compound; symmetry; system; functional; ⁶⁹Ga quadrupole coupling constant [MHz]; site spin magnetisation (Voronoi-cell integration) [electrons]
wurtzite gallium(III) nitride; P63mc; point defect Ag_{Ga}, charge 0, spin 1, about Cs symmetry, nucleus: Ga with 4 N at 1.94 to 1.95 Å, 1.94 Å from the atom with the most spin, mean of 2 alike, the lower in axial coupling's size of 2 such; PBEsol on HSE06 geometries; 7.78; 0.001